First-principles data

Within r2SCAN with spin-orbit coupling, W2Te2SeS in P21/c, No. 14 is found to have a r2SCAN Rashba fraction of the CBM spin texture of 0.00 % and a r2SCAN VBM valley splitting of 0.000 meV. Within r2SCAN with spin-orbit coupling, In2Sc2Bi2S9 in P21/m, No. 11 is found to have a r2SCAN Rashba fraction of the CBM spin texture of 0.00 % and a r2SCAN VBM valley splitting of 0.000 meV.